Formula & Case & Method & Remark & Voronoi spin population of the atom [electrons] \\
\hline
ferroelectric orthorhombic hafnium oxide & Va$_{\mathrm{O}}$–Ti$_{\mathrm{Hf}}$, charge -2, spin 1, on the O site with 4 Hf at a mean 2.18 Å, about C1 symmetry, nucleus: Ti with 6 O at 2.19 to 2.36 Å, part of the defect and with the most spin & DD-PBE0 on HSE06 geometries & the electron may be partly the host's own & 1.619 \\
4H-silicon carbide & C$_{\mathrm{Si}}$–B$_{\mathrm{Si}}$, 4H polytype, charge 0, spin 1/2, on the quasi-cubic site of Si and the quasi-cubic site of Si, about C1 symmetry, nucleus: Si with 4 C at 1.86 to 1.92 Å, 1.92 Å from the atom with the most spin & r2SCAN on HSE06 geometries & - & 0.008 \\